First-principles data

## C4H4BrCu3N6 [P-1]
r2SCAN+rVV10 shifted to the HSE06 gap results
absorption threshold for vertical transitions at α = 1 μm⁻¹: 3.57 eV
computed E_onset − Eg: 0.12 eV
absorption threshold for vertical transitions at α = 10 μm⁻¹: 4.19 eV
direct optical absorption coefficient α at λ = 589 nm: 0.00 per μm
ideal PCE at 0.5 μm absorber thickness (direct transitions only): 1.0 %